DFT results

## Cl/NH-terminated β-Si₃N₄(0001) (6.0 Cl/nm², 6.0 NH/nm²), etch step Cl2(g) → Cl (near the surface, with no covalent bond to it) + Cl (on the site's own Si), with the surface's Si-Cl parted, which frees Cl, where Cl isn't free, but shares its unpaired electron with Cl, 2.6 Å away (the first reaction of Cl2 near the Si-N back bond (to *N) of (*N)2(*NH)SiCl), 1.50 nm² surface cell
rev-vdW-DF2//r2SCAN+rVV10 results
remark: r2SCAN+rVV10 missed its lab check on barriers; a spin crossing wasn't calculated; another bond may react more easily; its electronic state is in doubt
activation barrier (from the adsorbed state): 2.98 eV
transition-state energy (relative to the separated reactants): 2.80 eV
reverse barrier: 0.93 eV
overall barrier (largest rise from any state to a later one): 2.98 eV

## SiO₂ (amorphous, F coverage 4.1 nm⁻²), etch step (*O)3SiF + ClF3(g) → (*O)2SiF2 + *OClF2 (ClF3 breaking the Si-O back bond), reacting Si: initial d(Si-F) = 1.56 Å, d(Si-O) = 1.61, 1.62, 1.64 Å, 1.64 Å bond broken, 1.45 nm² supercell
HSE06-D3(BJ)//r2SCAN+rVV10 with a ωB97M-V cluster correction results
remark: r2SCAN+rVV10 missed its lab check on barriers; a lower path may exist; one patch of a glass that a learned potential made; one site of one small amorphous model; the surface is metastable, as it has a lower form
activation barrier (from the adsorbed state): 1.05 eV
transition-state energy (relative to the separated reactants): 0.66 eV
reverse barrier: 1.82 eV
overall barrier (largest rise from any state to a later one): 1.05 eV

## OH-covered a-HfO₂ with 6.7 OH sites per nm², reaction O-TiCl3* + H2O → O-TiCl2(OH)* + HCl (co-reactant's ligand exchange; following O-H* + TiCl4 → O-TiCl3* + HCl; the grafted Ti is bonded to one O and one OH of the surface), 1.19 nm² supercell
rev-vdW-DF2//r2SCAN+rVV10 results
remark: r2SCAN+rVV10 missed its lab check on barriers; one patch of a glass that a learned potential made
activation barrier (from the adsorbed state): 0.43 eV
transition-state energy (relative to the separated reactants): -0.15 eV
reverse barrier (from the adsorbed products): 0.36 eV
overall barrier (largest rise from any state to a later one, desorption included): 0.55 eV

## adsorbate-free Co(0001), reaction H2O → OH* + H* (dissociative adsorption), 0.84 nm² surface cell
RPBE//r2SCAN+rVV10 results
remark: r2SCAN+rVV10 missed its lab check on barriers
activation barrier (from the adsorbed state): 1.12 eV
transition-state energy (relative to the separated reactants): 1.08 eV
reverse barrier: 1.36 eV